Simulation summary

Within r2SCAN-D4//ωB97X-D3(BJ), gaseous AlCl(NEtMe) (name: chloro(ethylmethylamido)aluminium) (remark: not checked against measurements) is found to have a vertical ionization energy of 7.91 eV, an adiabatic ionization energy (AIE) including structural rearrangement of the cation of 6.67 eV, an electron affinity at the fixed neutral geometry of 0.94 eV, an adiabatic electron affinity (AEA) of 1.54 eV and a vertical electron detachment energy of the anion of 1.99 eV.